{"compound": "MgSn2As2(11-20) surface", "space_group": "R-3m", "system": "4.0-Å-thick slab", "method": "MACE-MPA-0 (machine-learned potential)", "surface energy [J/m²]": 0.34}
{"compound": "Ag2Cr3TaS8", "space_group": "P2/m", "system": "neutral interstitial H, 28 atoms/cell", "method": "HISS", "remark": "not the ground state", "calculated widest gap near the Fermi level [eV]": 1.468, "calculated gap between filled and empty levels [eV]": 1.468, "net spin moment of the cell [μB]": 19, "largest spin moment on one atom [μB]": 3.012}
{"compound": "Cs2MoCl4Br2", "space_group": "I4/mmm", "system": "K atom occupying a Cs lattice site, substituted fraction x = 1/8", "method": "HSE06 hybrid DFT", "remark": "doubtful", "calculated widest gap near the Fermi level [eV]": 1.402}
{"compound": "Mo4SSe5Te2", "space_group": "P1", "system": "neutral missing Se atom (site 5 of 5), 24 atoms/cell", "method": "HSE06 hybrid DFT", "calculated widest gap near the Fermi level [eV]": 0.246, "calculated gap between filled and empty levels [eV]": 0.246}